Within transition-state theory on HSE06-D3(BJ)//r²SCAN+rVV10, AsH3 adsorbed on dried amorphous SiO2, with strained, exposed Si and 1.4 free OH per nm² (1.45 nm² cell) (remark: not checked against measurements; one patch of a glass that a learned potential made; the slab has a lower form) is found to have a Arrhenius activation energy of molecular desorption (250 °C) of 0.38 eV, a log10 of the rate constant of molecular desorption in s⁻¹ (150 °C) of 10.6, a log10 of the rate constant of molecular desorption in s⁻¹ (250 °C) of 11.4, a log10 of the rate constant of molecular desorption in s⁻¹ (350 °C) of 12.0 and a log10 of the rate constant of molecular desorption in s⁻¹ (450 °C) of 12.4.

CF3C2H4SH adsorbed on amorphous Si3N4 surface with 4.3 NH2 nm⁻² and 4.3 NH nm⁻² (slab cell with a surface area of 1.16 nm²) was studied in transition-state theory on optB88-vdW//r²SCAN+rVV10 (remark: not checked against measurements; one patch of a glass that a learned potential made; the slab has a lower form), where its Arrhenius activation energy of molecular desorption (250 °C) equals 0.78 eV, its log10 of the rate constant of molecular desorption in s⁻¹ (150 °C) equals 8.3, its log10 of the rate constant of molecular desorption in s⁻¹ (250 °C) equals 10.1, its log10 of the rate constant of molecular desorption in s⁻¹ (350 °C) equals 11.2 and its log10 of the rate constant of molecular desorption in s⁻¹ (450 °C) equals 12.1.

Within transition-state theory on r²SCAN+rVV10, HfI4 adsorbed on a full inhibitor layer of aniline (bound by aniline → C6H6N* + ½ H2; 1.9 per nm²) on clean ruthenium (0001) surface (slab cell with a surface area of 1.57 nm²) (remark: not checked against measurements; with estimated vibrations) is found to have a Arrhenius activation energy of molecular desorption (250 °C) of 1.92 eV, a log10 of the prefactor of molecular desorption in s⁻¹ (250 °C) of 18.5, a log10 of the rate constant of molecular desorption in s⁻¹ (150 °C) of -4.4, a log10 of the rate constant of molecular desorption in s⁻¹ (250 °C) of 0.0 and a log10 of the rate constant of molecular desorption in s⁻¹ (350 °C) of 2.9.

MoCl5 adsorbed on a full inhibitor layer of hexafluoroacetylacetone (enol) (bound by Hhfac → C5HO2F6* + ½ H2; 2.8 per nm²), less one molecule per cell, on bare (100) face of TiN (slab cell with a surface area of 1.78 nm²) was studied in transition-state theory on r²SCAN+rVV10 (remark: not checked against measurements; its electronic state is in doubt; with estimated vibrations), where its Arrhenius activation energy of molecular desorption (400 °C) equals 4.61 eV, its log10 of the prefactor of molecular desorption in s⁻¹ (400 °C) equals 19.3, its log10 of the rate constant of molecular desorption in s⁻¹ (250 °C) equals -25.1, its log10 of the rate constant of molecular desorption in s⁻¹ (400 °C) equals -15.2 and its log10 of the rate constant of molecular desorption in s⁻¹ (550 °C) equals -8.9.

Within transition-state theory on optB88-vdW//r²SCAN+rVV10, tris(dimethylamino)silane adsorbed on clean tungsten (110) surface (slab cell with a surface area of 1.13 nm²) (remark: not checked against measurements) is found to have a Arrhenius activation energy of molecular desorption (250 °C) of 1.75 eV, a log10 of the rate constant of molecular desorption in s⁻¹ (150 °C) of 0.7, a log10 of the rate constant of molecular desorption in s⁻¹ (250 °C) of 4.8, a log10 of the rate constant of molecular desorption in s⁻¹ (350 °C) of 7.4 and a log10 of the rate constant of molecular desorption in s⁻¹ (450 °C) of 9.4.

Tetrakis(dimethylamido)hafnium adsorbed on a full inhibitor layer of trichloro(propyl)silane (bound by Si(nPr)Cl3 + H* → SiC3H7Cl2* + HCl; 2.5 per nm²) on non-crystalline HfO2 with 6.7 surface OH groups per square nanometer (slab cell with a surface area of 1.19 nm²) was studied in transition-state theory on r²SCAN+rVV10 (remark: not checked against measurements; one patch of a glass that a learned potential made; with estimated vibrations), where its Arrhenius activation energy of molecular desorption (250 °C) equals 0.79 eV, its log10 of the prefactor of molecular desorption in s⁻¹ (250 °C) equals 19.1, its log10 of the rate constant of molecular desorption in s⁻¹ (150 °C) equals 9.7, its log10 of the rate constant of molecular desorption in s⁻¹ (250 °C) equals 11.5 and its log10 of the rate constant of molecular desorption in s⁻¹ (350 °C) equals 12.7.

Within transition-state theory on rev-vdW-DF2//r²SCAN+rVV10, Mo(CO)6 adsorbed on a full inhibitor layer of CF3COOH (bound by CF3COOH + OH* → C2O2F3* + H2O; 3.6 per nm²), less one molecule per cell, on non-crystalline Al2O3 with 7.2 surface OH groups per square nanometer (slab cell with a surface area of 1.11 nm²) (remark: not checked against measurements; one patch of a glass that a learned potential made; the slab has a lower form; with estimated vibrations) is found to have a Arrhenius activation energy of molecular desorption (250 °C) of 0.73 eV, a log10 of the rate constant of molecular desorption in s⁻¹ (150 °C) of 8.0, a log10 of the rate constant of molecular desorption in s⁻¹ (250 °C) of 9.7 and a log10 of the rate constant of molecular desorption in s⁻¹ (350 °C) of 10.8.

RuO4 adsorbed on a full inhibitor layer of aniline (bound by aniline → C6H6N* + ½ H2; 5.4 per nm²), less one molecule per cell, on clean copper (111) surface (slab cell with a surface area of 1.48 nm²) was studied in transition-state theory on optB88-vdW//r²SCAN+rVV10 (remark: not checked against measurements; it binds more strongly between the inhibitors; the adsorbed precursor is ionized, so this holds only at about one per cell; with estimated vibrations), where its Arrhenius activation energy of molecular desorption (250 °C) equals 0.59 eV, its log10 of the rate constant of molecular desorption in s⁻¹ (150 °C) equals 8.4, its log10 of the rate constant of molecular desorption in s⁻¹ (250 °C) equals 9.7 and its log10 of the rate constant of molecular desorption in s⁻¹ (350 °C) equals 10.6.